compound; symmetry; case; theory; calculated bandgap [eV]
FeSi2Zr2; C2/m, #12; -; MS0; 0.0
CuPt7; Fm-3m, #225; +3% biaxial strain parallel to (001); HSE06 hybrid DFT; 0.0
NbCoNiAl; F-43m; -; WC; 0.0
Co2ZrSi2; I4/mmm; -1% uniaxial strain along [100]; DFT (PBEsol); 0.0
Al3GaTe8Zn2; C2, #5; -; PBEsol0; 2.8
SiSSe; Pm; -; HSE06+D3; 1.9
AcLi2NaP2; P-3m1, #164; uniaxially strained by -0.8% along [0001]; HSE06 hybrid DFT; 1.5
MoReS6Sn; P3m1, #156; -; HSE06 hybrid DFT; 0.0